Simulation summary

Crystal; Space group; Method; Heat of formation [eV per atom]
cubic boracite B7ClMg3O13; -; r2SCAN meta-GGA; -2.71
triclinic Nb2O7V; P1; r2SCAN+U+rVV10; -2.79